r2SCAN+D4 gives Bi substituting for Sb (next to 2 Au and 3 Se) in AuSb3Se3 (P21/m) (1 in 12) (remark: doubtful: it includes the strain energy of another functional's geometry) a ΔE_sub of 0.0 eV.
PBEsol gives Cd substituting for Pb (8-fold site) in Th5Pb4 (P63/mcm) (1 in 16) a ΔE_sub of 0.6 eV.
PBEsol predicts that a Bi atom occupying a P lattice site in cubic Cr6AlP (Pm-3, cubic) (1 in 4) has a ΔE_sub of 4.5 eV.
r²SCAN gives a Ge atom occupying an Al lattice site (site 2 of 2) in defect chalcopyrite cadmium aluminum sulfide (I-4, tetragonal) (1 in 10) a ΔE_sub of 3.4 eV.
PBEsol predicts that Cd substituting for Hg (9-fold site) in CsHg (P-1) (1 in 16) has a ΔE_sub of 0.5 eV.
r2SCAN+rVV10+SOC predicts that Zr substituting for Ti (next to 12 Mn and 4 Ti) in Ti3Mn8Ga (P3m1) (1 in 9) has a ΔE_sub of 0.5 eV.
r2SCAN+D3(BJ) gives a P atom occupying a S lattice site (site 3 of 4) in trigonal WSnS4 (P-3m1, trigonal) (1 in 24) a ΔE_sub of 1.7 eV.
SG4 gives Zr substituting for Pd in kotulskite (PdTe) (P63/mmc) (1 in 16) (remark: doubtful: it includes the strain energy of another functional's geometry) a ΔE_sub of -0.5 eV.
MACE-MPA-0 (machine-learned potential) gives a Cl atom occupying a Te lattice site (site 3 of 8) in monoclinic ordered Mg0.125Cd0.875Te (Cm, monoclinic) (1 in 24) a ΔE_sub of -0.1 eV.
r²SCAN predicts that Sb substituting for Te (next to 4 Cd) in MgCd5S4Te2 (P3m1) (1 in 8) has a ΔE_sub of 1.5 eV.
rVV10 predicts that a Sb atom occupying a S lattice site (site 1 of 6) in monoclinic BiAs3S6 (P21/m, monoclinic) (1 in 24) (remark: doubtful) has a ΔE_sub of 1.0 eV.
r2SCAN+D3(BJ)-ATM predicts that O substituting for P in Ba2MgP2 (Ibam) (1 in 12) has a ΔE_sub of -1.2 eV.
MACE-MPA-0+D3(BJ) (machine-learned potential) gives a N atom occupying an O lattice site in orthorhombic HHgOF (P212121, orthorhombic) (1 in 8) a ΔE_sub of 3.2 eV.
HSE06 gives a S atom occupying a Se lattice site (next to 3 Cd and 1 Zn) in trigonal Cd2ZnSe3 (P31m, trigonal) (1 in 18) (remark: doubtful: it includes the strain energy of another functional's geometry) a ΔE_sub of 0.0 eV.
LDA predicts that a S atom occupying a F lattice site in cubic Rb2CaZnF6 (Fm-3m, cubic) (1 in 24) (remark: doubtful: it includes the strain energy of another functional's geometry) has a ΔE_sub of 6.6 eV.
HSE06 predicts that a Fe atom occupying a Ni lattice site in 2H-barium nickel trioxide (1 in 6) (remark: doubtful: it includes the strain energy of another functional's geometry) has a ΔE_sub of -1.0 eV.
HSE06 gives an O atom occupying a P lattice site (site 3 of 3) in orthorhombic ordered InP0.5As0.25Sb0.25 (Pmm2, orthorhombic) (1 in 8) (remark: doubtful: it includes the strain energy of another functional's geometry) a ΔE_sub of -0.5 eV.
PBEsol gives a Zn atom occupying a Pb lattice site (site 2 of 2) in orthorhombic trilead tetraoxide (Pbam, orthorhombic) (1 in 12) a ΔE_sub of 0.2 eV.
r²SCAN gives a Hg atom occupying an Au lattice site in tetragonal TiAu2Cu (P4/mmm, tetragonal) (1 in 16) a ΔE_sub of 0.6 eV.
rev-vdW-DF2 predicts that a Ga atom occupying a Sn lattice site (next to 3 Ge and 1 Sn) in triclinic Sn5SiGe6 (P1, triclinic) (1 in 10) (remark: doubtful: it includes the strain energy of another functional's geometry) has a ΔE_sub of -0.1 eV.
PBEsol gives an O atom occupying a N lattice site (site 2 of 4) in trigonal ordered In0.75Ga0.25N (P3m1, trigonal) (1 in 16) (remark: doubtful: it includes the strain energy of another functional's geometry) a ΔE_sub of -2.2 eV.
PBEsol+D3(BJ) gives Sb substituting for Te (next to 1 Cd and 3 Zn) in MgCd2ZnTe4 (R3m) (1 in 16) (remark: doubtful: it includes the strain energy of another functional's geometry) a ΔE_sub of 1.6 eV.
r²SCAN gives an Ag atom occupying a Zn lattice site (5-fold site) in tetragonal BaPtZn3 (I4mm, tetragonal) (1 in 15) a ΔE_sub of 0.1 eV.
r²SCAN predicts that an Ag atom occupying a Zn lattice site in hexagonal zinc telluride (P63mc, hexagonal) (1 in 18) has a ΔE_sub of 1.4 eV.
r2SCAN+SOC gives a Ca atom occupying a Ti lattice site in cubic TiCu2Al (Fm-3m, cubic) (1 in 8) a ΔE_sub of 0.8 eV.
HSE06 gives a S atom occupying a Br lattice site (site 2 of 5) in monoclinic CsHf2Br9 (P2/c, monoclinic) (1 in 36) a ΔE_sub of 2.3 eV.
PET-OMat-S (machine-learned potential) predicts that a Ga atom occupying a Zn lattice site in tetragonal Sc3ZnAl2 (P4/mmm, tetragonal) (1 in 4) has a ΔE_sub of -0.4 eV.
MACE-MPA-0 (machine-learned potential) gives an Al atom occupying a Ga lattice site in tetragonal BaMnGa3 (P4/mmm, tetragonal) (1 in 18) a ΔE_sub of 0.3 eV.
r²SCAN gives Ag substituting for Li in LiH2AsOF6 (Imma) (1 in 4) a ΔE_sub of 4.1 eV.
MACE-MPA-0 (machine-learned potential) gives a P atom occupying a C lattice site in rhombohedral Sc5C (R-3m, rhombohedral) (1 in 4) a ΔE_sub of -0.8 eV.
HSE06 predicts that an O atom occupying a N lattice site in rhombohedral Sr4N2HBr (R-3m, rhombohedral) (1 in 8) (remark: doubtful: it includes the strain energy of another functional's geometry) has a ΔE_sub of -2.8 eV.
r²SCAN gives Te substituting for Sb in CdSb2 (I4122) (1 in 16) a ΔE_sub of 0.1 eV.